| Formula | Space group | Case | Functional | Remark | Result |
|---|---|---|---|---|---|
| 3C-silicon carbide | F-43m | C_{Si}–B_{Si} pair, lowest-energy configuration for each charge state | DD-r2SCAN | not checked against measurements | lowest principal elastic dipole moment at charge 0 (positive sign: defect expands the lattice) -23.9 eV; median of the three elastic dipole tensor eigenvalues for the defect with charge 0 (positive when the crystal tends to expand) -23.1 eV; largest principal value of the elastic dipole tensor in charge state 0 (positive for lattice expansion) -11.0 eV |
| reaction 13/5 Ti5Si3(s) + SiHCl3(g) → 11/5 Ti5Si4(s) + 3/2 TiCl2(s) + 1/2 TiH2(s) | - | - | optB88-vdW//rev-vdW-DF2 | not checked against measurements | electronic contribution to the reaction energy -3.70 eV; free energy of reaction, ΔGr, at 200 °C and a partial pressure of 1 bar for each gas -2.49 eV; free energy of reaction, ΔGr, at 300 °C and a partial pressure of 1 bar for each gas -2.25 eV; free energy of reaction, ΔGr, at 400 °C and a partial pressure of 1 bar for each gas -2.01 eV |
| gaseous SiCl3(iPr-amd) | - | name: trichloro(N,N'-diisopropylacetamidinato)silane | G0W0@ωB97X-D3(BJ)//ωB97X-D3(BJ) | - | ionisation energy of occupied level 19, counted from the highest, degenerate levels grouped 16.4 eV; ionisation energy of occupied level 20, counted from the highest, degenerate levels grouped 16.6 eV; ionisation energy of occupied level 21, counted from the highest, degenerate levels grouped 17.7 eV; ionisation energy of occupied level 22, counted from the highest, degenerate levels grouped 18.8 eV; ionisation energy of occupied level 23, counted from the highest, degenerate levels grouped 19.5 eV |
| amorphous InGaO_x (In/Ga = 2/1) | - | Ga atom (neighbours O at 1.80, 1.80, 1.86 and 1.88 Å; nearest metal In at 2.91 Å; 2.94 Å from the defect) at an O vacancy (charge +2; the missing O was bonded to 1 In and 2 Ga; nearest metals Ga at 2.6 Å, In at 2.7 Å, In at 2.9 Å, Ga at 2.9 Å and Ga at 3.5 Å) | LAK on r2SCAN geometries | such values missed their lab check; a learned potential made the glass; includes a lasting rearrangement of the glass | ⁷¹Ga quadrupolar coupling constant C_Q 16.4 MHz; asymmetry ηQ of the quadrupole coupling tensor 0.41 |
| rutile titanium dioxide | - | Ru_{Ti} defect, charge 0, spin 1, about D2h symmetry, nucleus: Ru with 6 O at 1.94 to 2.00 Å, part of the defect and with the most spin | PBEsol on HSE06 geometries | - | Voronoi spin population of the atom 1.290 electrons |
| adsorbate-free TiN(100) | - | band of the antisymmetric C-H stretch of CH3 bonded to Si (4 modes per cell) at the reacting site after the step SiMe3Cl → SiMe3* + Cl*, simulation cell of 1.2 nm² | rev-vdW-DF2 | such values missed their lab check in r2SCAN+rVV10; the product may have lower forms | intensity-weighted mean harmonic frequency 2990 1/cm |
| reaction N2H4* → 2 NH2* on Rh(111) precovered with 2.5 Me-amd per nm² | - | 1.57 nm² cell, Me-amd: N,N'-dimethylacetamidinate | optB88-vdW//rev-vdW-DF2 | not checked against measurements | surface reaction energy ΔE, each adsorbate in its own cell -1.28 eV |
| an interstitial N2 molecule in amorphous In-Ga-Zn oxide (In:Ga:Zn = 4:2:3) | - | mean over sites beside voids | HISS | a learned potential made the glass; not checked against measurements; a lower hop is often missed; one hop doesn't show how mobile it is | lowest single-hop diffusion barrier for N2 (q = 0) 1.97 eV |